First-principles data

compound & space group & theory & remark & formation energy referenced to the I4/mmm phases of Cs₂CuMnCl₆ and Cs₂CuMnI₆ [meV/atom] \\
\hline
Cs₂CuMnI₃Cl₃ & Fmm2, #42 & HSE & doubtful: it includes the strain energy of another functional's geometry & -12.33 \\